unsupported 6-cation-layer Hf0.5Zr0.5O2 (100) slab cleaved from the monoclinic P21/c phase, alternating Hf and Zr planes, 2 HCl adsorbed per 27 Å² cell on each surface by r2SCAN+rVV10 (remark: not checked against measurements) → average bond length in cation layer 1 from the surface (averaged over both surfaces) 2.220 Å, average bond length in cation layer 2 from the surface (averaged over both surfaces) 2.135 Å, average bond length in cation layer 3 from the surface (averaged over both surfaces) 2.135 Å
a free-standing (101) film of 8 cation layers cut from polar orthorhombic (Pca21) HfO2, polar axis c, at +1.5% biaxial strain, bare by r2SCAN+rVV10 (remark: not checked against measurements; it may have no barrier to the lower form; only metastable) → mean cation–anion bond length in cation layer 1 (numbered from the positively polarized face) 2.059 Å, mean cation–anion bond length in cation layer 2 (numbered from the positively polarized face) 2.126 Å, mean cation–anion bond length in cation layer 3 (numbered from the positively polarized face) 2.139 Å, mean cation–anion bond length in cation layer 4 (numbered from the positively polarized face) 2.125 Å, mean cation–anion bond length in cation layer 5 (numbered from the positively polarized face) 2.123 Å, mean cation–anion bond length in cation layer 6 (numbered from the positively polarized face) 2.129 Å
a free-standing (010) film of 4 cation layers cut from polar orthorhombic (Pca21) ZrO2, polar axis c, with 2 H2O taken up on each face per 27 Å² cell by r2SCAN+rVV10 (remark: not checked against measurements; it may have no barrier to the lower form; only metastable) → average bond length in cation layer 1 from the surface (averaged over both surfaces) 2.138 Å, average bond length in cation layer 2 from the surface (averaged over both surfaces) 2.151 Å